First-principles data

Task: estimate the ωB97X-D3(BJ) result for gaseous FeCl2 (name: iron dichloride).
Answer: harmonic frequency 1 of 4 (lowest to highest) 85 cm-1, harmonic frequency 2 of 4 (lowest to highest) 86 cm-1, harmonic frequency 3 of 4 (lowest to highest) 353 cm-1 and harmonic frequency 4 of 4 (lowest to highest) 504 cm-1

Q: What does hybrid DFT (HSE06) give for Ga incorporated on the Sn sublattice (Ga_Sn) in tetragonal rutile tin dioxide (net charge -1 e)?
A: The nearest-neighbor Ga–O distance (4 O atoms) is 2.02 angstrom, the radial force constant kr between Ga and each of its 4 nearest O neighbours is 2.2 eV/Å², the d(Ga–O) for the 5th–6th nearest O atoms is 2.02 angstrom and the Ga–O stretching force constant for the 5th to 6th nearest O atoms is 1.9 eV/Å².

Q: What does B3LYP-D4/C-PCM with no outer waters give for the aqueous [Cu(H3SiO4)(H2O)] complex (linear, singlet, ligand bound by 1 O, protonated at O ×3; ligand, in any protonation state: silicate)?
A: The O-H bond distance (most positive H) is 0.973 angstrom, the zero-point energy correction is 186.8 kJ mol⁻¹ and the Cu coordination number is 2.

Q: What does optB88-vdW//rev-vdW-DF2 give for the dissociation step *CCC → *C2 + *C on the (10-15) facet of Ru (remark: the same calculation in rev-vdW-DF2 missed its lab check)?
A: The activation energy from the adsorbed reactant is 1.04 eV.

Q: What does HISS give for H_i near the a-Al2O3/a-InGa3Zn2O8 interface (0.6 Å from interface 1 in a-InGa3Zn2O8, bonded to 1 O for q = +1 and to 1 Zn for q = -1) (remark: one site in one model; a metastable level in HSE06; the same calculation in HSE06 missed its lab check)?
A: The 0/-1 CTL referenced to the VBM of amorphous InGa3Zn2O8 is 2.21 eV.

Q: What does PBEsol ΔSCF on r2SCAN+rVV10 geometries give for a Cl atom (in Cl3HMoO; bonded to Mo; one of 3 alike) of the adsorbed product of the step O-MoCl4* + H2O → O-MoCl3(OH)* + HCl (earlier: MoCl5 binds at O-H and loses Cl as HCl) on low-cristobalite SiO2 (101) facet terminated by single silanols at 4.9/nm² (at a coverage of 0.61/nm²) (remark: its lab check passed, but had no case like this; the product may have lower forms)?
A: The Cl 2p3/2 binding energy (referenced to the vacuum level of the adsorbate-free surface, calibrated to one measured line) is 204.63 eV.

Task: estimate the rev-vdW-DF2 result for an ordered monolayer of the alkene C14H12 (Si-H* + R-CH=CH2 → Si-CH2CH2R*, R = biphenyl-4-yl) on Si(111), with one H on each top Si atom (3.91 molecules per nm², 2 per cell) (remark: this kind of calculation missed its lab check; such tilts were far too large).
Answer: mean chain tilt from the substrate normal 24 degrees

Q: What does LAK on r2SCAN geometries give for P6_3mc GaN with a substitutional S_N concentration of 6.1×10²⁰ cm⁻³ (1.39% of N sites) (neutral dopants arranged periodically, fixed undoped r2SCAN cell, without spin-orbit interaction) (remark: not checked against measurements)?
A: The EF − EC is 0.921 eV.

Task: estimate the ωB97M-V//ωB97X-D3(BJ) result for the AsI⁺ + I dissociation pathway of isolated AsI2⁺ (remark: not checked against measurements).
Answer: dissociation energy (T = 0 K) 2.18 eV

Task: estimate the DFT (PBEsol) result for TiO2:Al (rutile, 2 Al_Ti + 1 V_O in 16 f.u.) (lowest-energy arrangement considered, +1% biaxial epitaxial strain, (110) film, space group Cm, ideal rutile axes ordered a ≤ b, single-domain state at 0 K with strain held fixed) (remark: the same calculation in r2SCAN+rVV10 missed its lab check; the rutile cell can't hold a distortion that may lower it; for one orientation of the dopants; the cell is polar, so this may be a frozen ferroelectric's response; r2SCAN+rVV10 missed a lab check of how strain shifts anatase's soft mode; undoped rutile TiO2 comes out much too soft).
Answer: out-of-plane polarization change ΔP⊥ under a field of 1 MV/cm applied in the softer sense 6.22 μC cm⁻² and dielectric energy storage density under 1 MV/cm perpendicular to the film for the softer field sign 3.09 J/cm³

Q: What does ωB97M-V//r2SCAN+rVV10 give for AlMe2Cl adsorbed on amorphous InGaZnO4 with 6.9 OH per nm² (molecular adsorption, coverage 0.86 nm⁻²) (remark: not checked against measurements; one small patch, and a learned potential made the glass; counts from the monomer, though the vapour can be largely dimers; the surface is metastable, as it has a lower form; a bond of the surface opens)?
A: The adsorption energy (negative if bound) is -2.27 eV.

Q: What does r2SCAN+rVV10 give for Fe at an interstitial site (Fe_i) in α-tin monoxide in P4/nmm, No. 129?
A: The Fe–O nearest-neighbour bond length for charge +1 is 2.02 angstrom.

Task: estimate the DFT (r2SCAN) result for an O atom (bonded to 2 In and 2 Zn at 2.09 to 2.28 Å) in In-Ga-Zn oxide (amorphous, 2:1:1 metal atomic ratio) (pristine structure from quench run 5) (remark: such values missed their lab check; a learned potential made the glass).
Answer: ¹⁷O C_Q -4.35 MHz and EFG asymmetry parameter η 0.32

Q: What does DFT (r2SCAN) give for a Zn atom (bonded to 4 O; 3.70 Å from the defect) at interstitial H (charge -1; as a hydroxyl; nearest metals Zn at 2.3 Å, In at 2.6 Å, Ga at 2.7 Å, In at 2.8 Å and Ga at 2.8 Å) in In-Ga-Zn oxide (amorphous, 1:1:4 metal atomic ratio) (remark: such values missed their lab check; a learned potential made the glass; it may ionize in a larger cell; metals trap two of the electrons, and in HSE06 such forms are almost never as stable as charge +1)?
A: The QCC C_Q for Zn-67 is 20.1 MHz and the EFG asymmetry parameter η is 0.57.

Task: estimate the r2SCAN+rVV10 result for an R-type MoSe2/WSe2 heterobilayer (MoSe2 on top) with AbA CaC stacking (stacking written from the bottom layer up, anion sites capitalized, lattice mismatch fully accommodated by strain) (remark: not checked against measurements).
Answer: theoretical electronic band gap 1.28 eV

Q: What does r2SCAN+rVV10 give for the clean MgO(100) surface with an adsorbed Ru_4 cluster (minimum-energy configuration found, non-reacted with the surface) (remark: this method missed its lab check)?
A: The island binding energy per atom with respect to well-separated adatoms (> 0 if bound) is 2.09 eV, the energy cost of splitting off one atom as an isolated adatom is 2.88 eV, the energy per atom relative to the bulk metal is 3.25 eV, the binding energy per atom relative to free atoms (positive = bound) is 3.42 eV and the energy to split into supported clusters of 2 and 2 atoms is 3.19 eV.

Task: estimate the ωB97M-V/SMD//B3LYP-D4 result for the intermediate in the aqueous cleavage of the Si-O bond of Si(OH)3-OB(OH)2 (a cluster model of borosilicate glass) by HF with H3O⁺ (3 further explicit waters, etchant at 1 mol/L, its parts already together, associative path; at this point: adduct).
Answer: bond order (Wiberg) of the Si–O linkage to the departing fragment 0.66, net atomic charge of the silicon centre from intrinsic atomic orbitals 1.94 e, leaving-oxygen IAO charge -0.85 e and Wiberg bond index (WBI) for the new Si-F bond 0.50

Q: What does B3LYP-D4/C-PCM give for the second transition state in the aqueous cleavage of the Si-O bond of Si(CH3)2F-OSiH3 (a cluster model of a low-k organosilicate) by water (3 further explicit waters, in pure water, associative path; at this point: Si-O breaks and H transfer)?
A: The Si(central)–O(leaving) bond length is 1.954 angstrom and the modulus of the imaginary frequency ωi is 294 cm-1.

Task: estimate the HSE06 + Boltzmann transport with a constant mean free path result for SrPtSb in P-6m2 (r2SCAN structure) (remark: the same calculation in r2SCAN missed its lab check; without dispersion, so weakly bound layers or chains may lie too far apart; so anisotropic that a polycrystal's value can lie far from the mean).
Answer: apparent carrier concentration from the magnitude of the mean Hall coefficient at 295 K 1.68 ×10²² cm⁻³ and 295 K Hall mobility per nm of MFP 2.27 cm²/(V s)

Q: What does harmonic transition-state theory on rev-vdW-DF2 give for the decomposition of MoO2NCl* to MoO2Cl* + N* on the Mo/N-terminated (001) surface of β-Mo2N (remark: this method missed its lab check on barriers)?
A: The log₁₀ of the forward rate constant kf (s⁻¹) at 200 °C is 4.0, the log₁₀ of the forward rate constant kf (s⁻¹) at 300 °C is 5.6, the log₁₀ of the forward rate constant kf (s⁻¹) at 400 °C is 6.8 and the log10 of the reverse rate constant in s⁻¹ at 300 °C, per site at unit coverages is 2.1.

Q: What does HISS give for a-InGaZnO (In:Ga:Zn = 2:1:3) with one O atom replaced by N (site-averaged) (remark: a learned potential made the glass; not checked against measurements, and a related check on crystals missed; the sites that gave a value needn't be typical)?
A: The incorporation energy of ½N2 into the O vacancy (initial charge 0, final charge -1, Fermi energy at the CBM, negative if exothermic) is 0.21 eV and the incorporation energy of ½N2 into the O vacancy (initial charge +2, final charge -1, Fermi energy at the CBM, negative if exothermic) is -0.12 eV.

Q: What does HSE06 ΔSCF on r2SCAN+rVV10 geometries give for a Si atom (bonded to O and 3 C) of intact adsorbed SiMe3(OMe) on hydroxylated m-HfO2(-111) with terminal and bridging OH coverages of 2.3 and 2.3 nm⁻² (at a coverage of 0.76/nm²) (remark: not checked against measurements; at best metastable, as a reacted form is lower)?
A: The core-level Si 2p3/2 binding-energy shift (relative to Si bonded to O and 3 C in gaseous SiMe3(OMe)) is 0.26 eV.

Task: estimate the rev-vdW-DF2 result for atomic Mo adsorbed on Mo(110) (remark: this method missed its lab check).
Answer: formation energy against Mo(s) 1.12 eV

Task: estimate the DFT (PBEsol) result for vacancy-assisted diffusion of substitutional Ta on Rh sites in rhodium (Rh) (path: the lowest for long-range travel) (remark: a rival form or path lies close; this method missed its lab check).
Answer: migration energy Em at ΔV/V0 = -1.5% (hydrostatic) 2.089 eV, migration energy Em at ΔV/V0 = +1.5% (hydrostatic) 1.934 eV, diffusion barrier with -2% equibiaxial strain applied in the (111) plane (most favourable orientation) 2.089 eV, diffusion barrier with +2% equibiaxial strain applied in the (111) plane (most favourable orientation) 1.817 eV, lowest migration barrier over all orientations with uniaxial stress along [100] giving -1% strain 1.956 eV and lowest migration barrier over all orientations with uniaxial stress along [100] giving +1% strain 1.880 eV